Calculated properties

| crystal | system | theory | remark | C-H bond length in the transition state (breaking bond) [Å] | magnitude of the TS imaginary frequency with the slab atoms held fixed [1/cm] | total net Bader charge of the adsorbed species in the TS geometry [e] | ZPE correction to the forward barrier [eV] |
|---|---|---|---|---|---|---|---|
| loss of H from Ir(acac)(CO)<sub>2</sub>* to give Ir(CH<sub>3</sub>C(O)CC(CH<sub>3</sub>)O)(CO)<sub>2</sub>* and H* on Ir(211) precovered by CO at 7.7 per nm² | 1.82 nm² cell, acac: acetylacetonate | rev-vdW-DF2 | the barrier may be far too high, as the path may not begin at the reactant's lowest pose | 1.59 | 727 | -0.17 | -0.17 |
| the reaction CH3CH2C* → CH3CHC* + H* on Si-terminated Mo5Si3(110) | - | rev-vdW-DF2 | - | 1.49 | 727 | -1.68 | -0.12 |
| reaction Rh(cod)(Cp)* → Rh(cyclo[CCH2CH2CHCHCH2CH2CH])(Cp)* + H* on Rh(211) precovered with 1.1 (Cp) per nm² | 1.78 nm² cell, cod: 1,5-cyclooctadiene | rev-vdW-DF2 | - | 1.55 | 877 | -0.39 | -0.15 |
| reaction Ru(C6H6)(tmm)* → Ru(CH2C(CH)CH2)(C6H6)* + H* on Ru(0001) precovered with 7.5 NH per nm² | 1.59 nm² cell, tmm: trimethylenemethane | rev-vdW-DF2 | the layer has a lower arrangement that the search missed | 1.53 | 818 | -0.31 | -0.15 |